We ran GGA-PBEsol on monoclinic Ag2S3Si (No. 9) (-3% [010] uniaxial strain) (remark: doubtful) and found that its mean clamped-ion dielectric constant is 7.703 and its zero-frequency electronic refractive index (directional average) is 2.776.